[r²SCAN] TiSi2 (Fddd), isolated 0.87 nm thick (111) slab, a<b<c axis convention, 14 atomic layers, both sides ending in Si with the cut 0.28 Å above the next Si layer, ordered layer of adsorbed F (4.4 atoms/nm²) on the top surface, evaluated at 300 K for current along [10-1] (remark: not checked against measurements): Sharvin conductance per unit width = 3.94 G₀/nm, area-specific ballistic conductance G_bal/A = 0.351 ×10¹⁵ S/m², ballistic conductance per area normalized to the bulk value = 0.603, conductivity relative to bulk at the same constant relaxation time = 0.371